Simulation summary

formula & symmetry & case & theory & lowest ω_opt(Γ) (< 0 if imaginary) [cm⁻¹] \\
\hline
VZn₂Al & #123 & on the lattice of NbZn2Al & r2SCAN & 141.6 \\